{"formula": "Y4Rh3", "sg": "R-3m", "xc": "DFT-PBEsol", "net magnetic moment [μB/atom]": 0.00}
{"formula": "CuSbTe2", "sg": "Pnma, No. 62", "xc": "DFT-r2SCAN", "net magnetic moment [μB/atom]": 0.00}
{"formula": "In4ZnP4Te", "sg": "R3m, No. 160", "xc": "DFT-r2SCAN", "net magnetic moment [μB/atom]": 0.00}
{"formula": "Be2SiS4", "sg": "Pmn21, No. 31", "xc": "r2SCAN+rVV10", "net magnetic moment [μB/atom]": 0.00}
{"formula": "Pd4Na8TeS7", "sg": "P1, No. 1", "xc": "rev-vdW-DF2", "net magnetic moment [μB/atom]": 0.00}
{"formula": "AlGe", "sg": "P-1", "xc": "DFT-r2SCAN", "net magnetic moment [μB/atom]": 0.00}
{"formula": "Cu3Li4Ge2C6", "sg": "P3, No. 143", "xc": "DFT-r2SCAN", "net magnetic moment [μB/atom]": 0.00}
{"formula": "Al3GaZn4", "sg": "R-3m, No. 166", "xc": "DFT-r2SCAN", "net magnetic moment [μB/atom]": 0.00}
{"formula": "NaC6", "sg": "P-6m2, No. 187", "xc": "DFT-r2SCAN", "net magnetic moment [μB/atom]": 0.00}
{"formula": "Au3Ag3Ge10P12", "sg": "C2, No. 5", "xc": "r2SCAN+rVV10", "net magnetic moment [μB/atom]": 0.00}
{"formula": "V5MnO12", "sg": "C2/m, No. 12", "xc": "r2SCAN+U", "net magnetic moment [μB/atom]": 0.44}
{"formula": "V7S13", "sg": "R3", "xc": "DFT-r2SCAN", "remark": "the magnetic order is undecided", "net magnetic moment [μB/atom]": 0.00}